{"formula": "MgSnN2 (11-20) surface", "sg": "P-6m2, No. 187", "case": "3.7 Å thick film", "xc": "GGA-PBE", "⟨d_NN⟩ [Å]": 2.100, "distance between the top and bottom atomic planes of the slab [Å]": 1.902, "shortest interatomic distance d_min [Å]": 2.086}
{"formula": "FeCl3", "sg": "P312, No. 149", "case": "2D slab, number of layers: 2", "xc": "GGA-PBEsol", "maximum local spin moment [μB]": 3.901}